Q: What does r2SCAN meta-GGA give for Al2Ga3P2Sb3 (I-4m2, no. 119)?
A: The me* is 0.10 m_0.

Task: estimate the GFN1-xTB (tight binding) result for Ge3Si4C3 (R3m, no. 160) (+4.5% [11-20] uniaxial strain).
Answer: electronic density of states near the Fermi level (within about 0.2 eV) 0.079 states/eV per atom

Task: estimate the SevenNet-l3i5 (machine-learned potential) result for Ag3Au2 (I4/mmm, no. 139).
Answer: E_f -0.04 eV/atom

Q: What does HSE06 hybrid DFT give for Bi2La (Cmmm, no. 65)?
A: The calculated band-gap energy is 0.00 eV.

Task: estimate the DFT (PBEsol) result for Zr5N4 (R-3m) (at 5 GPa).
Answer: volume per atom 12.8 Å^3/atom

Q: What does SCAN give for Hf2GeSiO8 (I-4, no. 82) (remark: doubtful: it includes the strain energy of another functional's geometry)?
A: The E_f is -3.18 eV/atom.

Q: What does MACE-MPA-0 (machine-learned potential) give for Ga2NiRu2 (I4mm, no. 107)?
A: The E_f is -0.19 eV/atom.

Q: What does rVV10+SOC give for RuF2Cl2 (Cmmm) (on the lattice of RuF2Br2)?
A: The total magnetic moment per atom is 0.40 Bohr magnetons per atom.

Q: What does DFT (PBEsol) give for MgGe2 (R-3m)?
A: The E_f is -0.07 eV/atom.

Q: What does PET-OMat-S (machine-learned potential) give for ZnSn4Te5 (I4/mmm, no. 139) (remark: without LO-TO splitting)?
A: The maximum zone-center phonon frequency (no LO-TO splitting) is 133 1/cm.

Q: What does DFT-LDA give for LiCo3C (Pm-3m)?
A: The electronic density of states near the Fermi level (within about 0.2 eV) is 1.041 states/eV per atom, the degree of spin polarisation around EF is -77.11 % and the largest atomic spin magnetic moment is 0.696 μB.

Q: What does HLE17 give for Pt4Zr2HfAs4 (I-42m, no. 121)?
A: The calculated Eg (direct) is 0.486 eV.